Computed values

crystal	symmetry	system	method	mean nearest-neighbour (NN) distance of hafnium for a coordination number of 3 [angstrom]
TiHfN	Cmmm, #65	1:1 superlattice	PBE	2.222